First-principles data

the gas-phase dissociation Ni(C2Me2)(CO)2 → Ni(CO)2 + MeC≡CMe, C2Me2: 2-butyne
functional: r²SCAN-D4//ωB97X-D3(BJ)
remark: not checked against measurements
bond dissociation energy (BDE) at 0 K: 1.84 eV

an isolated pair of neutral Mn and Tc atoms, lowest electronic state found, positive if the Tc end is positive
functional: scalar-relativistic r²SCAN
dipole moment at a separation of 2 Å: 0.70 D

ionizing electron–Ir(SiH3) collision yielding SiH3⁺ + Ir + 2e in the gas phase
functional: CCSD(T)//ωB97X-D3(BJ)
remark: not checked against measurements
thermochemical threshold E_th(0 K): 11.18 eV

interstitial hydrogen near the interface between amorphous HfO2 and the underlying amorphous In2O3, depth of 2.1 Å in amorphous In2O3 from interface 2, 1 O neighbor(s) in charge state +1, 1 In neighbor(s) in charge state -1, E_F = E_VBM of a-In2O3, referenced to molecular H2
functional: HISS
remark: one site in one model; includes a wider rearrangement of the stack; not converged with the cell's size; its depth differs with its charge; not checked against measurements
defect formation energy in charge state -1: 4.44 eV

SiH2* → SiH* + H* on C49 TiSi2(021) (Si-terminated, a < c < b setting)
functional: optB88-vdW//rev-vdW-DF2
remark: not checked against measurements
reaction energy with each species adsorbed separately: -0.42 eV

B-niobium pentoxide [#15], Zn_i defect
functional: HSE
remark: a lower state may be missing; this method missed its lab check on levels
emission linewidth at room temperature for hole capture by the +1 charge state: 0.62 eV

gas-phase reaction NbO(NH2)3 → NbO(NH2)2 + NH2
functional: PBE0-D3(BJ)
remark: not checked against measurements
bond dissociation enthalpy, ΔH_298: 384.6 kJ/mol
entropy of reaction, ΔS_rxn (T = 298 K, P = 1 bar): 156 J/(mol K)

amorphous indium gallium oxide with an atomic In:Ga ratio of 3:1, In atom (bonded to 6 O; 2.88 Å from the defect) at interstitial H (charge -1; as a hydroxyl; nearest metals In at 2.7 Å, In at 2.7 Å, In at 2.7 Å, In at 2.8 Å and In at 2.9 Å)
functional: HSE06 on r²SCAN geometries
remark: such values missed their lab check, which had only other elements; a learned potential made the glass; it may ionize in a larger cell; metals trap two of the electrons, and in HSE06 such forms are almost never as stable as charge +1
¹¹⁵In quadrupolar coupling constant C_Q: 165 MHz

amorphous In-Ga-Zn oxide (In:Ga:Zn = 3:1:2), O atom (bonded to 1 In, 1 Ga and 1 Zn; 3.45 Å from the defect) at interstitial H (charge +1; as a hydroxyl; nearest metals Zn at 2.4 Å, In at 2.5 Å, In at 2.7 Å, Ga at 3.0 Å and In at 3.0 Å)
functional: LAK on r²SCAN geometries
remark: such values missed their lab check; a learned potential made the glass
¹⁷O NMR quadrupolar coupling parameter C_Q: 4.72 MHz

two-atom system of uncharged Ru and Sn in free space, most stable electronic state found within the spin-unrestricted approach
functional: scalar-relativistic r²SCAN
total spin squared ⟨S²⟩ at an interatomic distance of 1.4 Å: 0.00
total spin squared ⟨S²⟩ at an interatomic distance of 1.5 Å: 0.19
total spin squared ⟨S²⟩ at an interatomic distance of 1.6 Å: 0.30
total spin squared ⟨S²⟩ at an interatomic distance of 1.8 Å: 2.03
total spin squared ⟨S²⟩ at an interatomic distance of 2 Å: 2.05
total spin squared ⟨S²⟩ at an interatomic distance of 2.2 Å: 2.15

HfO2:Al,Nb (3.12 and 3.12 cat%, respectively) in the monoclinic P21/c phase, zero pressure, one Hf30AlNbO64 SQS
functional: r²SCAN
remark: not checked against measurements
relative energy with respect to the ferroelectric Pca2_1 phase: -64.4 meV per formula unit

5-atom In cluster on H-passivated Si(111) with one H per surface Si atom, unreacted adsorbed state
functional: r²SCAN+rVV10
remark: this method missed its lab check; a larger cell may hold a lower, longer shape; rests on an intact structure that is metastable against reacting with the surface; the flat form may be barely stable, or a saddle
energy of the heaped or upright form less the flat-lying form: -0.22 eV

model SiOCH: methylated a-SiO2, 2.8 Si-CH3 nm⁻², 1.4 OH nm⁻², tricarbonyl(trimethylenemethane)ruthenium adsorbed on a full inhibitor layer of butylphosphonic acid (bound by BuPO3H2 + OH* → PC4H10O3* + H2O; 0.7 per nm²), 1.45 nm² supercell, gas pressure 10 Pa
functional: transition-state theory on HSE06-D3(BJ)//r²SCAN+rVV10
remark: not checked against measurements; one patch of a glass that a learned potential made; the slab may have a lower form; with estimated vibrations
log10 of the equilibrium fractional coverage by the intact molecule at 250 °C, ignoring reactions: -8.1

T-phase (P42/nmc) ZrO2 (100) film with 8 layers of metal ions and vacuum on both sides, clean (2×1) slab, indexed to a 3.6 Å × 3.6 Å × 5.2 Å cell
functional: one-shot HSE06 on r²SCAN+rVV10 orbitals and geometries
remark: not checked against measurements; the film left that phase as it relaxed, and what it became depends on the search
slab energy in excess of the bulk crystal divided by the total area of both surfaces: 1.164 J/m²
relative energy ΔE referenced to monoclinic P21/c bulk: 436.5 meV per cation

alpha-alumina [#167], C_i defect, charge +1, spin 1/2, about C1 symmetry, nucleus: Al with 6 O at 1.84 to 2.03 Å, 2.5 Å from the atom with the most spin
functional: HSE
remark: this charge is never the stable one; the isotropic part lacks core polarization
²⁷Al isotropic hyperfine coupling constant: 18.1 MHz
²⁷Al anisotropic hyperfine constant b (A∥ = a + 2b): 1.44 MHz

pristine RuAl (110) facet, Cl atom (in ClSi; bonded to Si) of reacted Si2Cl6 (split into Cl3Si2 (on Ru) and 3 × Cl (on Al and Ru)), coverage = 1.00/nm2
functional: RPBE ΔSCF on r²SCAN+rVV10 geometries
remark: not checked against measurements; other products may be lower
ΔBE(Cl 2p3/2) vs. Cl bonded to Si in Si2Cl6(g) (adsorbate-free surface work function Φ added): -2.36 eV